Computed values

At the HSE level, neutral antisite Mg on the Au sublattice (Mg_{Au}) in Mg7Au2In [I4/mmm, tetragonal] (50-atom cell) shows an average DOS within approximately ±0.4 eV of the Fermi level of 0.336 states/eV per atom. At the r²SCAN-L level, LaTa2Ge2C [P4/mmm, tetragonal] shows an average DOS within approximately ±0.4 eV of the Fermi level of 0.545 states/eV per atom. According to MN12-L, Ta2WCN2 [P3m1] has an average DOS within approximately ±0.4 eV of the Fermi level of 0.088 states/eV per atom. According to r²SCAN, neutral C in an interstitial position (C_{i}) in Sr3Ca4Zn [P4/mmm, tetragonal] (32-atom cell) has an average DOS within approximately ±0.4 eV of the Fermi level of 1.012 states/eV per atom. At the GGA-PBEsol level, CoPdCuSn [P3m1] shows an average DOS within approximately ±0.4 eV of the Fermi level of 1.071 states/eV per atom. At the optB88-vdW level, Sn3Ge7Si2 [C2, monoclinic] shows an average DOS within approximately ±0.4 eV of the Fermi level of 0.069 states/eV per atom. According to GGA-PBEsol, a neutral Y vacancy (site 1 of 2) in SrY4Se5 [R-3m] (30-atom cell) has an average DOS within approximately ±0.4 eV of the Fermi level of 0.349 states/eV per atom. At the OFR2 level, Zn substituting for Al in SrNi3Al2 [P6/mmm] (1 in 12) shows an average DOS within approximately ±0.4 eV of the Fermi level of 0.456 states/eV per atom.